Compound	Space group	Method	Remark	Formation energy per atom [eV per atom]
lead copper cadmium oxide (Pb$_{2}$CuCdO$_{4}$)	P4/mmm, #123	rev-vdW-DF2	doubtful: it includes the strain energy of another functional's geometry	-0.92
molybdenum aluminum nitride (MoAlN$_{2}$)	P3m1, #156	AM05	-	-0.78